Ti16Sn8O47Te (Cm)
functional: r2SCANh
ΔE_f: -2.70 eV per atom

Er4OsBr4 (C2/c)
functional: r2SCAN
ΔE_f: -1.49 eV per atom

alpha-Mg2SiO4
functional: r2SCAN
ΔE_f: -3.08 eV per atom
lab value: formation enthalpy -2174 kJ/mol (298 K)

Zr6PtPb2 (P-62m)
functional: r2SCAN
ΔE_f: -0.52 eV per atom

HgCd3S4 (P-43m)
functional: r2SCAN+rVV10
ΔE_f: -0.64 eV per atom

SrCa4O5 (R-3m)
functional: r2SCAN
ΔE_f: -3.15 eV per atom

K3BiO3 (I-43m)
functional: HSE06+D3
ΔE_f: -1.47 eV per atom

Na3Y(CO3)3 (Ama2)
functional: r2SCAN+rVV10
ΔE_f: -2.19 eV per atom

InGa7O12 (P-1)
functional: r2SCAN
ΔE_f: -2.05 eV per atom

Sr5Ta4O15 (P-3c1)
functional: r2SCAN
ΔE_f: -3.33 eV per atom

filled skutterudite LaRu4As12
functional: r2SCAN
ΔE_f: -0.56 eV per atom

Hg5Se4S (R3m)
functional: r2SCAN
ΔE_f: -0.24 eV per atom